First-principles data

Task: estimate the PBEsol result for a lone Mo adatom on stepped Pd(111) at the B step (triangular microfacet) (remark: the same calculation in r2SCAN+rVV10 missed its lab check on barriers; the adatom is metastable, as it's lower once it enters or rearranges the surface; a lower route may have been missed; the program warned about an electronic state; functionals disagree on its spin).
Answer: barrier for descending the step by a hop, from its upper edge 1.178 eV and barrier for descending the step by exchange, from its upper edge 0.144 eV